Task: estimate the DFT (r2SCAN) result for ZrRhCoAl (#216) (remark: not the ground state).
Answer: density of states within about 0.2 eV of the Fermi level 0.302 states/eV per atom, mean Fermi velocity 4.519 10⁵ m/s, spin polarisation near the Fermi level 99.74 % and largest spin moment on one atom 1.258 μB

Q: What does HSE12s give for ordered Ta0.5Nb0.5V2 (#216) (at the lattice parameters of ZrNbV4)?
A: The density of states within about 0.2 eV of the Fermi level is 1.399 states/eV per atom.

Task: estimate the AM05 result for LaCu4Zn2 (#139).
Answer: density of states within about 0.2 eV of the Fermi level 0.425 states/eV per atom

Task: estimate the DFT (PBEsol) result for WCo (P4/mmm).
Answer: density of states within about 0.2 eV of the Fermi level 0.619 states/eV per atom, mean Fermi velocity 5.152 10⁵ m/s, shear modulus (Hill average) 135.6 GPa, Young's modulus (Hill average) 355.0 GPa, elastic constant C11 611.2 GPa and elastic constant C12 130.9 GPa

Q: What does DFT (r2SCAN) give for In5N4P (R3m) (-1.5% uniaxial strain along [0001])?
A: The density of states within about 0.2 eV of the Fermi level is 0.066 states/eV per atom, the energy relative to the unstrained cell is 2.237 meV/atom and the uniaxial stress, positive in tension is -2.672 GPa.

Task: estimate the HISS result for Mo2PtRh (#65).
Answer: density of states within about 0.2 eV of the Fermi level 0.446 states/eV per atom and mean Fermi velocity 6.708 10⁵ m/s

Q: What does hybrid DFT (HSE06) give for CuInBi (#186)?
A: The density of states within about 0.2 eV of the Fermi level is 0.355 states/eV per atom.

Q: What does hybrid DFT (HSE06) give for LaZnGe2Si (#107)?
A: The density of states within about 0.2 eV of the Fermi level is 0.292 states/eV per atom.

Q: What does DFT (PBEsol) give for Hf4AgCu (#123)?
A: The density of states within about 0.2 eV of the Fermi level is 0.515 states/eV per atom, the shear modulus (Hill average) is 57.86 GPa, the Young's modulus (Hill average) is 150.8 GPa, the elastic constant C11 is 207.9 GPa, the elastic constant C12 is 71.87 GPa and the elastic constant C13 is 105.2 GPa.

Q: What does r²SCAN+SOC give for famatinite Cu3SbS4 ((100) in-plane biaxial strain of +1.6%)?
A: The density of states within about 0.2 eV of the Fermi level is 0.160 states/eV per atom, the energy relative to the unstrained cell is 2.491 meV/atom and the mean in-plane stress, positive in tension is 1.318 GPa.

Task: estimate the r²SCAN+SOC result for PdAg3 (#221) (remark: doubtful).
Answer: density of states within about 0.2 eV of the Fermi level 0.250 states/eV per atom

Task: estimate the DFT (r2SCAN) result for RbAs (#63).
Answer: density of states within about 0.2 eV of the Fermi level 0.387 states/eV per atom

Task: estimate the DFT (PBEsol) result for AuIn (#12).
Answer: density of states within about 0.2 eV of the Fermi level 0.354 states/eV per atom, mean Fermi velocity 12.74 10⁵ m/s, shear modulus (Hill average) 10.07 GPa, Young's modulus (Hill average) 28.31 GPa, Poisson's ratio (Hill average) 0.406 and longitudinal speed of sound in a polycrystal 2.313 km/s

Q: What does hybrid DFT (HSE06) give for TaZrB4 (#191)?
A: The density of states within about 0.2 eV of the Fermi level is 0.189 states/eV per atom.

Q: What does rev-vdW-DF2 give for SrGeO3 (Pm-3m)?
A: The density of states within about 0.2 eV of the Fermi level is 0.056 states/eV per atom.

Q: What does hybrid DFT (HSE06) give for La2PtPdP2 (#187) ((0001) in-plane biaxial strain of +2%, no out-of-plane cell relaxation)?
A: The density of states within about 0.2 eV of the Fermi level is 0.158 states/eV per atom, the energy relative to the unstrained cell is 14.47 meV/atom and the mean in-plane stress, positive in tension is 5.508 GPa.

Task: estimate the DFT-LDA result for Sn4PbSi3 (#160).
Answer: density of states within about 0.2 eV of the Fermi level 0.125 states/eV per atom, shear modulus (Hill average) 31.36 GPa, Young's modulus (Hill average) 78.92 GPa, elastic constant C11 97.09 GPa, elastic constant C12 34.78 GPa and elastic constant C13 28.09 GPa

Q: What does BEEF-vdW give for ordered ZrS1.5Te0.5 (#156)?
A: The density of states within about 0.2 eV of the Fermi level is 0.265 states/eV per atom.

Task: estimate the WC result for CeSH (#194) (at the lattice parameters of CeSeH).
Answer: density of states within about 0.2 eV of the Fermi level 2.151 states/eV per atom, spin polarisation near the Fermi level 96.60 % and largest spin moment on one atom 0.917 μB

Task: estimate the DFT (r2SCAN) result for Li3Ga (Fm-3m).
Answer: density of states within about 0.2 eV of the Fermi level 0.375 states/eV per atom and mean Fermi velocity 8.585 10⁵ m/s

Task: estimate the DFT (r2SCAN) result for MgLaCu2 (P63/mmc) (remark: doubtful: it relaxed to a cell whose proportions differ from the given one's by over 8%).
Answer: density of states within about 0.2 eV of the Fermi level 0.719 states/eV per atom

Q: What does hybrid DFT (HSE06) give for HfZrRu2Bi2 (P-4m2) (on the lattice of HfZrRu2Sb2)?
A: The density of states within about 0.2 eV of the Fermi level is 0.944 states/eV per atom.

Q: What does DFT-LDA give for WO2 (#225) (pressurized to 10 GPa)?
A: The density of states within about 0.2 eV of the Fermi level is 1.266 states/eV per atom and the mean Fermi velocity is 2.291 10⁵ m/s.

Q: What does HSE12 give for Sn2Cu (#15)?
A: The density of states within about 0.2 eV of the Fermi level is 0.331 states/eV per atom.